compound; symmetry; functional; formation enthalpy [eV per atom]
LaBiSnS5 (lanthanum bismuth tin sulfide); Pnma; r²SCAN+rVV10; -1.11